Simulation summary

* tetragonal W5Ge3 (I4/mcm, no. 140), (001) biaxial strain, ε_∥ = -3%, ε_⊥ = 0: r2SCAN near-Fermi-level density of states (DOS, window half-width ≈ 0.4 eV) 0.562 states/eV per atom, E_strain 59.75 meV atom⁻¹, direction-averaged in-plane stress σ_ip (positive for tension) -22.41 GPa